First-principles data

Within PBE0-D3(BJ)//ωB97X-D3(BJ), the gas-phase EI fragmentation pathway CH₂BrI + e⁻ → CHBrI + H⁺ + 2e⁻ is found to have a 0 K thermochemical threshold energy of 17.58 eV.

the gas-phase DEA pathway from NbF₅(OH₂) to F plus a NbF₄(OH₂)⁻ ion consisting of weakly bound subunits was studied in ωB97M-V//ωB97X-D3(BJ) (remark: not checked against measurements), where its 0 K thermochemical threshold energy equals 3.94 eV.